At the rVV10 level, VNi2Te3 (P21/m, monoclinic) shows a bulk modulus K of 39 GPa.

At the HSE06 level, Pb8Se5STe2 (F222, orthorhombic) shows a D_calc of 8.008 g/cm^3, an average distance from each atom to its closest neighbor of 3.076 Å, a lattice parameter a of 8.807 Å, a b-axis lattice constant of 12.47 Å, a c-axis length of 17.67 Å and a mean nearest-neighbour (NN) distance of selenium for a coordination number of 6 of 3.108 Å.